First-principles data

Crystal & Case & Method & Remark & Result \\
\hline
C11b MoSi2(110) / CsCl-type IrAl(110) junction & bottom layer named first, 8:11 surface-cell coincidence, residual strain ≤ 2%, close-packed rows at 13° to those of the preceding crystal & r2SCAN & an idealized interface & net Bader charge per area of the lower MoSi2 0.4 e/nm²; net Bader charge per area of the upper IrAl -0.4 e/nm² \\
MoSi$_{2}$(110)/TiN(111)/MoSi$_{2}$(110) trilayer (C11b MoSi$_{2}$, 7 atomic layers of Ti-terminated rock-salt TiN) & bottom-up layer order, 3:7:3 surface meshes in the common cell, largest strain 0.8%, in-plane misorientation of close-packed rows 19° between layers 1 and 2 and 19° between layers 2 and 3 & r2SCAN & an idealized interface & net Bader charge per area of the lower MoSi2 -6.1 e/nm²; net Bader charge per area of the TiN 12.3 e/nm²; net Bader charge per area of the upper MoSi2 -6.1 e/nm² \\